Calculated properties

## Co2Pt [I41/amd], (001) surface, 16.4 Å film
GGA-PBEsol results
theoretical electronic band gap: 0.0 eV

## CrOF<sub>3</sub> [P4<sub>1</sub>]
r²SCAN results
largest atomic spin magnetic moment: 0.927 μB

## orthorhombic LaYO3 [Pnma]
r²SCAN results
formation energy: -3.8 eV/atom

## SrZn3Ga [I4mm], Al substituting for Ga, 1 in 5
r2SCAN+D3(BJ) results
density of states within about 0.4 eV of the Fermi energy: 0.411 states/eV per atom

## PdAuSnSb, (11-20)-cut slab, ~8 Å thick
HSE06 results
density of states within about 0.2 eV of the Fermi energy: 0.347 states/eV per atom

## LaYRu<sub>2</sub>Zn [Imm2], neutral Y vacancy, 30-atom supercell
r²SCAN results
density of states within about 0.4 eV of the Fermi energy: 0.622 states/eV per atom

## TbTlSe2 [R-3m], (11-20) surface, 4.1 Å film
GGA-PBEsol results
mean nearest-neighbour (NN) spacing: 2.800 Å
slab thickness between the outermost nuclei: 2.109 Å
smallest interatomic separation: 2.706 Å

## V, (0001) film, about 11 Å thick, with Ti for the outermost V
GGA-PBEsol results
WF: 3.2 eV

## Sc6N5 [C2/m]
GGA-PBEsol results
formation energy: -1.9 eV/atom

## Ta<sub>3</sub>Sn [Pm-3n]
HSEsol results
density of states within about 0.4 eV of the Fermi energy: 0.818 states/eV per atom

## TiRuIrAl [F-43m], (110) surface, 8.5 Å film
HSE06 results
remark: doubtful: it includes the strain energy of another functional's geometry
γ<sub>surf</sub>: 3.1 J/m^2

## In3Al2P4As [Imm2]
HSE12 results
theoretical electronic band gap: 2.2 eV